Simulation summary

* SnSb2S2Te2 in R-3m, (10-11) surface, 3.5 Å film: LDA (remark: doubtful: it includes the strain energy of another functional's geometry) surface formation energy 0.52 J/m2
* Hg2SiO4 in Fddd, sheet, 1 layer: PBE+D3(BJ) theoretical smallest direct gap 2.903 eV
* Si2GeN4(0 1 0) in P21/m, #11, 7.5 Å thick film: rVV10 IP 5.96 eV
* Hf2SSe2Te in Pm, sheet, 2 layers: PBE+D3(BJ) cleavage energy 0.42 J/m2
* cubic tungsten(VI) oxide, neutral O vacancy (V_{O}), W-rich limit, 32-atom supercell: r²SCAN (remark: doubtful) formation energy E_f 0.81 eV
* CaHfNi2C2 in P-4m2, #115, neutral Hf vacancy (V_{Hf}), 24-atom supercell: PBEsol DOS near E_F (about ±0.4 eV) 0.446 states/eV per atom
* YNi4B in P6/mmm, #191: PBEsol average volume per atom 12.0 A^3/atom
* ordered Ge0.5SiSn0.5C in P3m1, #156: PET-MAD-S 1.6 (machine-learned potential) incompressibility 124 GPa
* InGa5N6(10-10) in P31m, #157, 14.6 Å thick film: PBEsol surface formation energy 1.77 J/m2
* CdHgCl4 in C2/m, sheet, 1 layer: PBE+D3 IP 7.68 eV
* Zn2SSe in P3m1, (11-20) surface, 3.9 Å film: PBE+D3(BJ) conduction band minimum below the vacuum level 2.89 eV
* TiNbSi4(1 1 0) in F222, #22, 8.4 Å thick film: PET-MAD-S 1.6 (machine-learned potential) surface formation energy 2.59 J/m2